crystal; space group; method; remark; top optical phonon [cm-1]
Mg2Ir3Zn6; No. 12; PET-OMAD-S (machine-learned potential); without LO-TO splitting; 317
Ga2Al3O8; No. 12; GGA-PBEsol; without LO-TO splitting; 758
Ti2Mo5; No. 166; PET-MAD-S 1.6 (machine-learned potential); without LO-TO splitting; 270
CaAu2Zn5; No. 71; GGA-PBEsol; without LO-TO splitting; 218
Cu2NiO3; No. 59; MACE-MPA-0 (machine-learned potential); "not the ground state; without LO-TO splitting"; 501
Hf4CN3; No. 123; SevenNet-0 (machine-learned potential); without LO-TO splitting; 572
ZrTi3Nb3; No. 11; MACE-MPA-0 (machine-learned potential); without LO-TO splitting; 194
Mg2Ta2O7; No. 2; MACE-MPA-0 (machine-learned potential); without LO-TO splitting; 838
BeZn4S3Te2; No. 160; PET-OMat-S (machine-learned potential); without LO-TO splitting; 493
Be2SeTe; No. 122; GGA-PBEsol; without LO-TO splitting; 571
ScZrCu4Ga2; No. 187; GGA-PBEsol; without LO-TO splitting; 252
CsCdBiBr6; P312; GGA-PBEsol; without LO-TO splitting; 161
TaNbMnB4; No. 44; MACE-MPA-0 (machine-learned potential); without LO-TO splitting; 734
ScZrSnC; No. 186; GGA-PBEsol; without LO-TO splitting; 531
ZrRhCuSi2; No. 119; GGA-PBEsol; without LO-TO splitting; 518
Fe3Co2Ni2; No. 160; GGA-PBEsol; without LO-TO splitting; 319